Simulation summary

DFT (PBEsol) run on Ga4Al3As7 [R3m], R3m order with 14% unlike pairs finished: average volume per atom = 22.8 A^3/atom